Simulation summary

| formula | symmetry | theory | result |
|---|---|---|---|
| Pb3Ge5 | C222, #21 | DFT-r2SCAN | formation energy 0.3 eV/atom |
| Mg4ZnS2Te3 | R3m | DFT-PBE | harmonic average of the effective mass of holes over crystal directions 0.371 mₑ |